| Formula | Symmetry | System | Theory | Result |
|---|---|---|---|---|
| Y2AuGe2 | P4/mbm | - | DFT (r2SCAN) | plasma frequency ω_p 3.76 eV; √⟨v_F²⟩ 5.25 ×10⁵ m/s; interconnect figure of merit ρλ 19.4 ×10⁻¹⁶ Ω m²; lowest free-carrier plasma energy 3.56 eV; max. plasma freq. 3.86 eV; ρλ along the most favorable axis 18.1 ×10⁻¹⁶ Ω m² |
| Ac2CuGaO6 | P4/mmm | - | DFT (r2SCAN) | avg. spin mag. moment per Cu (own + induced) 1.12 μB |
| GeNV3 | Cmcm | - | DFT (r2SCAN) | plasma frequency ω_p 3.50 eV; √⟨v_F²⟩ 2.67 ×10⁵ m/s; interconnect figure of merit ρλ 12.1 ×10⁻¹⁶ Ω m²; lowest free-carrier plasma energy 3.34 eV; max. plasma freq. 3.65 eV; ρλ along the most favorable axis 11.2 ×10⁻¹⁶ Ω m² |
| C11H13N3O3 | P21 | - | r2SCAN+rVV10 | heat of formation -0.21 eV/atom |
| Cl2H6MgN2 | Imma | - | r2SCAN+rVV10 | K_0 25 GPa |
| Pd7V | I4/mmm | - | DFT (r2SCAN) | ⟨q_Bader⟩(V) 1.32 e; ⟨q_Bader⟩(Pd) -0.19 e |
| LiN7P4 | C2/c | - | DFT (r2SCAN) | shortest P–N bond length 1.57 Å; shortest Li–N bond length 2.14 Å |
| Ba7Nb(BO3)6 | R-3 | - | hybrid DFT (HSE06) | calculated band gap E_g 2.19 eV |
| ClF6IRb2 | P1 | - | hybrid DFT (HSE06) | calculated minimum vertical gap between the valence and conduction bands 4.70 eV; calculated E_g^SOC 4.30 eV; calculated smallest direct gap including spin–orbit coupling (SOC) 4.33 eV |
| CaLaSn | P4/nmm | 119Sn nuclear gamma resonance (NGR) spectrum | DFT (r2SCAN) | Sn IS vs. CaSnO3 or SnO2 1.83 mm/s; quadrupolar splitting for Sn -0.19 mm/s; electric field gradient (EFG) V_zz at tin nuclei 2.29 ×10²¹ V/m²; EFG asymmetry (Sn) 0.00 |
| AgAu4Pt4 | I4/mmm | - | DFT (r2SCAN) | ρ × λ (worst axis) 10.9 ×10⁻¹⁶ Ω m² |
| Br9Cs3Mn2Rb | P-3m1 | - | hybrid DFT (HSE06) | calculated band gap E_g 0.00 eV |
| MgNbNi2 | Fm-3m | - | DFT (r2SCAN) | plasma frequency ω_p 4.21 eV; √⟨v_F²⟩ 3.16 ×10⁵ m/s; interconnect figure of merit ρλ 9.42 ×10⁻¹⁶ Ω m²; current spin polarization -2 % |
| BiRuSe | P21/c | - | DFT (r2SCAN) | absolute value of eQV_zz/h at the ruthenium nucleus 62.2 MHz; highest nuclear quadrupole resonance frequency of ruthenium 18.5 MHz; electric field gradient (EFG) V_zz at selenium nuclei 6.30 ×10²¹ V/m²; EFG asymmetry (Se) 0.75 |
| FeTaV | Imma | - | DFT (r2SCAN) | magnetic moment at the Ta site 0.05 μB; magnetic moment at the V site -0.35 μB; magnetic moment at the Fe site 2.00 μB |
| Co3SiU2 | P63/mmc | - | DFT (r2SCAN) | C11 299 GPa; C12 99.1 GPa; C13 124 GPa; C33 396 GPa; C44 61.8 GPa |
| LaScSn6 | P4/mmm | - | DFT (r2SCAN) | imaginary dielectric function ε_2 (interband only) at 0.5 eV 107; imaginary dielectric function ε_2 (interband only) at 0.75 eV 61; imaginary dielectric function ε_2 (interband only) at 1 eV 45; imaginary dielectric function ε_2 (interband only) at 1.25 eV 40; imaginary dielectric function ε_2 (interband only) at 1.5 eV 34; imaginary dielectric function ε_2 (interband only) at 2 eV 24 |
| AlNi5Sc4 | P4/mmm | - | DFT (r2SCAN) | energy width ΔE of the hyperbolic window 0.00 eV; interband ε_2 averaged over 800–2500 nm 18 |
| double perovskite Ca2FeMoO6 | - | - | r2SCAN+U | C46 0.5 GPa |
| AgPO2F2 | C2/c | - | hybrid DFT (HSE06) | calculated band gap E_g 3.58 eV |
| C30H22N2 | P-1 | - | r2SCAN+rVV10 shifted to the HSE06 gap | calculated energy difference ΔE (absorption onset minus band gap) 0.06 eV; direct absorption edge (α = 10 μm⁻¹) 2.90 eV; α_dir(589 nm) 0.00 per μm; photovoltaic efficiency limit of a 0.5 μm film from direct optical transitions 5.7 % |
| Pa2PbPd2S6 | P-1 | - | DFT (r2SCAN) | ⟨q_Bader⟩(Pb) 1.03 e; ⟨q_Bader⟩(Pd) 0.09 e; ⟨q_Bader⟩(Pa) 2.24 e; ⟨q_Bader⟩(S) -0.95 e |
| BaBi2F12 | P1 | - | r2SCAN+rVV10 | C44 15.5 GPa; C55 11.2 GPa; C66 6.9 GPa; C14 1.0 GPa; C15 -5.0 GPa; C16 1.7 GPa |
| C12H22Se2Si2 | P-1 | - | r2SCAN+rVV10 shifted to the HSE06 gap | direct absorption edge (α = 1 μm⁻¹) 4.64 eV; calculated energy difference ΔE (absorption onset minus band gap) 0.13 eV; direct absorption edge (α = 10 μm⁻¹) 5.18 eV; α_dir(589 nm) 0.00 per μm; photovoltaic efficiency limit of a 0.5 μm film from direct optical transitions 0.0 % |